Simulation summary

Formula  Symmetry  Case  Functional  Remark  Result
Cu5La  F-43m, no. 216  -  GGA-PBEsol  -  density of states within about 0.4 eV of the Fermi level 0.461 states/eV per atom
AlCu2Ba  P6_3/mmc, no. 194  (10-10)-oriented surface, 11.1 Å thick  HSEsol  doubtful  density of states within about 0.2 eV of the Fermi level 0.353 states/eV per atom
Pd7Cu5  C2/m  (100) surface, 7.2 Å film  HSE12s  doubtful: the cells may differ in a second way, such as a distortion that only some of them made, so their differences needn't come from the stated change  density of states within about 0.2 eV of the Fermi level 0.288 states/eV per atom
Zr6BI12  R-3, no. 148  niobium atom occupying a zirconium lattice site, substitution level 1/12  HISS  doubtful: the average over energy may be far from the value at the Fermi level itself, and can even change the other way  density of states within about 0.4 eV of the Fermi level 0.118 states/eV per atom